Computed values

Ti2Co5NiAl4 [I4/mmm]
functional: PET-OMat-S (machine-learned potential)
enthalpy of formation: -0.56 eV/atom

AlNNd₂O₃ [I4mm, tetragonal]
functional: HSE06
net magnetic moment μ: 0.86 Bohr magnetons per atom

AgCuGeHgSe₄ [C2, monoclinic]
functional: HSE06
computed band gap Eg: 0.42 eV

MgCdHg4P4 [C2/m]
functional: MACE-MPA-0 (machine-learned potential)
lowest zone-centre optic mode frequency (negative when imaginary): -44.47 1/cm